First-principles data

crystal	space group	theory	remark	result
CsSbCl<sub>4</sub>F<sub>2</sub>	P4<sub>2</sub>/m, no. 84	r2SCAN+rVV10 shifted to the HSE06 gap	-	refractive index at long wavelengths 1.58; electronic permittivity 2.49; refractive index at 589 nm 1.60; birefringence at long wavelengths 0.054; birefringence at 589 nm 0.060; Abbe number 34
Ba<sub>4</sub>Zn<sub>3</sub>Si (barium zinc silicide)	Pmm2, no. 25	DFT (r2SCAN)	-	magnetisation 0.037 T; spin polarisation at Fermi level 5 %
MnPd<sub>6</sub>Sn intermetallic	P4/mmm, no. 123	DFT (r2SCAN)	-	unscreened plasma energy of free electrons 4.57 eV; plasmonic quality −ε1/ε2 at 633 nm 0.11; sunlight absorbed by an opaque piece 37 %; daylight through a 10 nm film 18 %; width of hyperbolic range 0.00 eV; mean interband ε2 from 800 to 2500 nm 37
Nb<sub>3</sub>Te<sub>2</sub> (niobium telluride)	P2<sub>1</sub>/m, no. 11	DFT (r2SCAN)	-	interband ε2 (0.5 eV) 41; interband ε2 (0.75 eV) 33; interband ε2 (1 eV) 33; interband ε2 (1.25 eV) 26; interband ε2 (1.5 eV) 21; interband ε2 (2 eV) 20
ZnNiP<sub>2</sub>O<sub>7</sub>	P-1, no. 2	r2SCAN+U	-	nearest neighbours (P–O) 1.50 Å; nearest neighbours (Ni–O) 1.98 Å; nearest neighbours (Zn–O) 2.00 Å
Sc<sub>5</sub>Mg<sub>2</sub>Cu<sub>2</sub>Ag intermetallic	P4/mbm, no. 127	DFT (r2SCAN)	-	nearest neighbours (Sc–Cu) 2.62 Å; nearest neighbours (Sc–Ag) 2.91 Å; nearest neighbours (Mg–Cu) 3.07 Å
K<sub>3</sub>LaP<sub>2</sub>S<sub>8</sub>	P2<sub>1</sub>/c, no. 14	r2SCAN+rVV10	-	calculated band gap 2.71 eV
BaMg<sub>2</sub>CoGa intermetallic	P4/mmm, no. 123	DFT (r2SCAN)	-	interband ε2 (0.5 eV) 22; interband ε2 (0.75 eV) 21; interband ε2 (1 eV) 13; interband ε2 (1.25 eV) 15; interband ε2 (1.5 eV) 15; interband ε2 (2 eV) 17
GeOF<sub>2</sub>	Pnna, no. 52	r2SCAN+rVV10	-	electron mass (along b) 0.58 m_e; electron mass (along a) 0.64 m_e; electron mass (along c) 0.66 m_e
Ce<sub>2</sub>IrPdGe<sub>4</sub> (cerium iridium palladium germanide)	Amm2, no. 38	DFT (r2SCAN)	-	volume 20.5 Å³/atom
MoRu3Ga2	P4/mmm	DFT (r2SCAN)	-	states at the Fermi level 0.69 per eV per atom
BaSnGeO<sub>5</sub>	C2/c, no. 15	DFT (r2SCAN)	-	energy above hull 19 meV/atom; cohesive energy 5.17 eV/atom; density 5.87 g/cm³; formation energy with spin-orbit coupling -2.242 eV/atom
La3IrPd2Sn3	P-62m	DFT (r2SCAN)	-	interband ε2 (3 eV) 15; interband ε2 (5 eV) 9.7
Mg<sub>4</sub>IrPdIn<sub>2</sub> intermetallic	P-6m2, no. 187	DFT (r2SCAN)	-	unscreened plasma energy of free electrons 5.62 eV; least unscreened plasma energy over polarisations 4.31 eV; lowest plasmon 13.04 eV; plasmonic quality −ε1/ε2 at 633 nm 0.50; sunlight absorbed by an opaque piece 37 %; daylight through a 10 nm film 33 %
CsAgAcBr<sub>5</sub> (cesium silver actinium bromide)	C2/c, no. 15	r2SCAN+rVV10	-	band centre from the valence band top (filled shells, Ac 5f) -1.52 eV; electrons per atom (filled shells, Br 4p) 5.5; band centre from the valence band top (filled shells, Br 4p) -1.72 eV
Ca3AlP3	Cmce	r2SCAN shifted to the HSE06 gap	-	calculated onset above band gap 0.38 eV; onset of direct absorption at 10 per μm 2.69 eV; direct absorption at 589 nm 0.30 per μm; efficiency of an ideal solar cell 0.5 μm thick by direct absorption 15.7 %
Sr<sub>3</sub>Al<sub>2</sub>TiO<sub>8</sub> (strontium aluminum titanium oxide)	P-3m1, no. 164	DFT (r2SCAN)	-	electron mass (in the ab plane) 3.6 m_e; electron mass (along c) 47 m_e
Fe<sub>3</sub>Sb (iron antimonide)	Fm-3m, no. 225	DFT (r2SCAN)	-	volume 13.5 Å³/atom
SrCoSi2	R-3m	DFT (r2SCAN)	-	elastic constant (C11) 206 GPa; elastic constant (C12) 72.4 GPa; elastic constant (C13) 36.2 GPa; elastic constant (C33) 135 GPa; elastic constant (C44) 48.9 GPa; elastic constant (C14) 24.9 GPa
C12H12CdI2N2	C2/c	r2SCAN+rVV10	-	mean Bader charge (N) -1.34 e; mean Bader charge (H) 0.06 e; mean Bader charge (Cd) 1.03 e; mean Bader charge (C) 0.17 e; mean Bader charge (I) -0.55 e
Sr<sub>2</sub>Pd<sub>3</sub>Sn<sub>2</sub> intermetallic	C2/m, no. 12	DFT (r2SCAN)	-	field gradient Vzz (Sr) -5.50 ×10²¹ V/m²; field gradient's asymmetry (Sr) 0.67; quadrupole coupling size (Sr) 40.5 MHz; highest NQR line (Sr) 6.51 MHz; field gradient Vzz (Sn) -6.45 ×10²¹ V/m²; field gradient's asymmetry (Sn) 0.34
Ca3BiP	Pm-3m	r2SCAN+SOC	-	valence split off energy 1.26 eV; valence spin splitting 0.00 meV; valence spin splitting coefficient α 0.00 eV Å; conduction spin splitting 0.00 meV; conduction spin splitting coefficient α 0.00 eV Å
V5Mo2Al	I4/mmm	DFT (r2SCAN)	metallic, and in good metals electrons carry most of the heat	bulk over shear modulus 2.46; longitudinal sound speed 6.75 km/s; transverse sound speed 3.46 km/s; mean sound speed 3.88 km/s; Debye temperature 480 K; minimum lattice thermal conductivity 1.3 W/(m K)
Tl<sub>2</sub>UNpS<sub>6</sub> (thallium uranium neptunium sulfide)	P2<sub>1</sub>/c, no. 14	r2SCAN+rVV10	-	electrons per atom (filled shells, Tl 6s) 1.9; band centre from the valence band top (filled shells, Tl 6s) -3.79 eV; electrons per atom (filled shells, Tl 6p) 0.8; electrons per atom (filled shells, U 6d) 2.9; electrons per atom (filled shells, U 5f) 2.8; band centre from the valence band top (filled shells, U 5f) -1.67 eV
ScMgPd<sub>2</sub> intermetallic	P4/mmm, no. 123	DFT (r2SCAN)	-	states at the Fermi level per eV per atom of its element (Sc 3d) 0.55; states at the Fermi level per eV per atom of its element (Pd 4d) 0.17
Th2Ag	I4/mcm	DFT (r2SCAN)	-	interband ε2 (0.5 eV) 135; interband ε2 (0.75 eV) 83; interband ε2 (1 eV) 70; interband ε2 (1.25 eV) 53; interband ε2 (1.5 eV) 41; interband ε2 (2 eV) 26
Cs<sub>2</sub>RuO<sub>3</sub> (cesium ruthenium oxide)	P-62c, no. 190	r2SCAN+rVV10 shifted to the HSE06 gap	-	onset of direct absorption at 1 per μm 3.43 eV; calculated onset above band gap 0.00 eV; onset of direct absorption at 10 per μm 3.43 eV; direct absorption at 589 nm 0.00 per μm; efficiency of an ideal solar cell 0.5 μm thick by direct absorption 0.4 %
ordered Mg<sub>0.25</sub>Cd<sub>0.75</sub>SeO<sub>3</sub>	P-1, no. 2	DFT (r2SCAN)	-	electrons per atom (filled shells, Cd 4d) 9.9; band centre from the valence band top (filled shells, Cd 4d) -6.26 eV; electrons per atom (filled shells, Se 4p) 2.1; band centre from the valence band top (filled shells, Se 4p) -4.56 eV; electrons per atom (filled shells, O 2p) 5.0; band centre from the valence band top (filled shells, O 2p) -2.54 eV
C<sub>10</sub>H<sub>5</sub>Ag<sub>2</sub>N<sub>3</sub>O<sub>4</sub>	Cc, no. 9	r2SCAN+rVV10	-	mean electron effective mass 2.80 m_e
LaVF<sub>5</sub> (lanthanum vanadium fluoride)	C2/c, no. 15	r2SCAN+U	-	shear modulus 25.8 GPa; Young's modulus 70.0 GPa; Poisson ratio 0.36; density 4.01 g/cm³; hydrostatic bulk modulus 80.5 GPa; universal anisotropy index 7.8
AgHgSI	P2<sub>1</sub>2<sub>1</sub>2<sub>1</sub>, no. 19	r2SCAN+rVV10	-	formation energy -0.26 eV/atom
Mg<sub>5</sub>Zn<sub>4</sub>Sn intermetallic	P4/mmm, no. 123	DFT (r2SCAN)	-	unscreened plasma energy of free electrons 8.19 eV; least unscreened plasma energy over polarisations 7.54 eV; lowest plasmon 12.10 eV; plasmonic quality −ε1/ε2 at 633 nm 1.7; sunlight absorbed by an opaque piece 14 %; daylight through a 10 nm film 19 %